Computed values

hybrid DFT (HSE06) run on alpha-quartz SiO2 [P3221, no. 154], Zn on the Si site, N↑ − N↓ equivalent to 1 μB at q = +1 and 0 μB at q = 0, higher-lying local minimum at q = +1 (remark: it has rearranged away from the named sites; the same atoms are lower as another defect; one vibration describes it poorly; such values missed their lab check) finished: Huang–Rhys factor on the q = +1 potential energy surface, starting from the q = 0 structure = 40, accepting-mode phonon energy ħΩ for charge state +1, along the +1/0 configuration coordinate = 18 meV, Huang–Rhys factor on the q = 0 potential energy surface, starting from the q = +1 structure = 94, accepting-mode phonon energy ħΩ for charge state 0, along the +1/0 configuration coordinate = 15 meV, free-to-bound emission linewidth at 0 K (electron capture in charge state +1) = 0.56 eV
HISS run on monoclinic HfO2, Cu interstitial defect, total magnetic moment 1 μB for q = +2 and 0 μB for q = +1 (remark: one vibration describes it poorly; such values missed their lab check) finished: Huang–Rhys factor on the q = +2 potential energy surface, starting from the q = +1 structure = 84, accepting-mode phonon energy ħΩ for charge state +2, along the +2/+1 configuration coordinate = 22 meV, Huang–Rhys factor on the q = +1 potential energy surface, starting from the q = +2 structure = 81, accepting-mode phonon energy ħΩ for charge state +1, along the +2/+1 configuration coordinate = 17 meV, free-to-bound emission linewidth at 0 K (electron capture in charge state +2) = 0.42 eV
DD-r²SCAN run on β-Si3N4, H interstitial defect, N↑ − N↓ equivalent to 0 μB at q = +1 and 1 μB at q = 0, higher-lying local minimum at q = +1 (remark: a lower electronic state was found; one charge is never the lowest (negative U); one vibration describes it poorly; such values missed their lab check) finished: Huang–Rhys factor on the q = +1 potential energy surface, starting from the q = 0 structure = 14, accepting-mode phonon energy ħΩ for charge state +1, along the +1/0 configuration coordinate = 351 meV, accepting-mode phonon energy ħΩ for charge state 0, along the +1/0 configuration coordinate = 68 meV